ZrBr3* on Al-terminated D0₂₃ (tI16) ZrAl3(110) / detailed balance with unit sticking on rev-vdW-DF2 (remark: this method missed its lab check on binding energies) / log10 of the desorption rate constant in s⁻¹ (200 °C): -14.2 / log10 of the desorption rate constant in s⁻¹ (300 °C): -8.7 / log10 of the desorption rate constant in s⁻¹ (400 °C): -4.8
CH3NHCH2CH2N(CH3)CH3 on the Al-terminated (100) surface of NiAl / detailed balance with unit sticking on r²SCAN+rVV10//rev-vdW-DF2 (remark: the same calculation in rev-vdW-DF2 missed its lab check on binding energies) / log10 of the desorption rate constant in s⁻¹ (200 °C): -2.7 / log10 of the desorption rate constant in s⁻¹ (300 °C): 1.2 / log10 of the desorption rate constant in s⁻¹ (400 °C): 3.9